## CsIRb (space group R3m)
vdW-DF-cx results
ρ: 2.75 g/cm^3
decomposition energy (negative if stable): 102 meV/atom
electronic density of states at the Fermi level N(EF): 0.39 per eV per atom

## Al2Ba3Si2(001) (space group Immm)
r²SCAN+rVV10 results
surface energy: 0.4 J m⁻²

## AuTe2Y (space group C2/m)
r²SCAN+rVV10 results
ρ: 6.90 g/cm^3
cohesive energy per atom: 4.17 eV atom⁻¹

## GeMe2(NH2)2, 120 °C
PBE-D3 results
energy at the saddle point on the oxide surface: 0.09 eV
ΔE_rxn on oxide: -0.61 eV
log₁₀(selectivity for oxide): 8.38

## GdRhSi3 (space group I4mm)
DFT (r2SCAN) results
ΔHf: -0.8 eV atom⁻¹

## C6K2Th (space group C2/c)
r²SCAN+rVV10 results
ΔHf: 0.3 eV atom⁻¹

## LiNdSe2 (space group I41/amd)
hybrid DFT (HSE06) results
remark: 4f levels left out
theoretical smallest direct gap: 2.24 eV

## InO8Sb2Sc (space group C2/c)
DFT (r2SCAN) results
ΔHf: -2.1 eV atom⁻¹

## I4InLu (space group C2/m)
hybrid DFT (HSE06) results
theoretical smallest direct gap: 2.27 eV

## PbV2O7 (space group R-3)
r²SCAN+rVV10 results
theoretical smallest direct gap: 2.86 eV

## GaP, doped with 10^15.6 cm⁻³ Mg, grown at 1000 °C with anion share 0.5 and 10^−1 bar of hydrogen, annealed at 475 °C
r²SCAN results
base-10 logarithm of the hole concentration per cm³: 15.60
thermodynamic supersaturation: -1.21 eV

## AlC2LiO6 (space group R-3), compare: mixture
RPBE against the same mixture results
RPBE energy relative to the mixture of competing phases: 67 meV/atom